compound	system	method	remark	harmonic normal-mode frequency [cm-1]
pristine Si(001)(2×1)	band of the wag of SiH2 bonded to Cl and Si (one mode per cell) at the reacting site after the step SiH3Cl(g) → SiH2Cl* + H* (at the two atoms of one dimer (bare Si and bare Si)), cell covering 2.4 square nanometres	DFT-PBEsol	the product may have lower forms	741
alpha-cristobalite SiO$_2$ (101) surface carrying 4.9 × 10¹⁴ single silanols/cm²	gain peak (mostly the C-O stretch of CO bonded to Mo; the 4th highest in wavenumber of 4 such) in the infrared difference spectrum (after less before, reacting groups only, field normal to the surface, 20 cm-1 line width) of the step Mo(CO)6 → Mo(CO)5* + CO, cell covering 1.6 square nanometres	r2SCAN+rVV10	such values missed their lab check in r2SCAN+rVV10; the product may have lower forms	1974